* MgCd3S2Se2 (P3m1): PET-MAD-S 1.6 (machine-learned potential) volume per atom 26.4 Å^3/atom
* Cr2S3 (R-3): LDA total magnetic moment per atom 0.00 μ_B/atom
* B3 AlAs: GW (G₀W₀@PBE) computed band gap E_g 2.05 eV [measured: band gap 2.17 eV (300 K, indirect)]
* Mg2TiSiO6 (R3), -1.2% strain applied along the [11-20] axis: rigid-ion Morse (force field) volume per atom 9.5 Å^3/atom
* CaF2 (Pmc21): PBEsol density ρ 3.098 g cm⁻³, average nearest-neighbor distance 2.250 Å, lattice constant a 3.470 Å, unit-cell parameter b 4.105 Å, lattice constant c 5.876 Å, minimum nearest-neighbour distance for Ca 2.188 Å [measured: CaF2 (CaF2 type, Fm-3m): density 3.18 g/cm³]
* RuAl2 (Fddd), -2% uniaxial strain along [100]: r²SCAN strain energy per atom 6.108 meV atom⁻¹, longitudinal stress in uniaxial tension (+) or compression (−) -7.103 GPa
* Sc3InGaN5 (R3m): SevenNet-l3i5 (machine-learned potential) ΔE_f -1.10 eV/atom
* SiWO5 (Pm), +1.5% biaxial (001) strain at constant perpendicular cell length: HSE06@PBE computed minimum direct energy gap 4.215 eV
* Ho (P63/mmc): MS2 computed band gap E_g 0.00 eV [measured: band gap 0 eV (a metal, no gap)]
* CeCuSn (P63mc): PBE+D3 density of states within about 0.2 eV of the Fermi energy 2.245 states/eV per atom, spin polarization ratio near the Fermi energy 84.02 %, largest single-site spin moment (m_max) 0.684 μ_B
* W4SSe7 (P3m1): MACE-MPA-0+D3(BJ) (machine-learned potential) volume per atom 20.3 Å^3/atom
* TiMoAl (F-43m): PBEsol volume per atom 18.4 Å^3/atom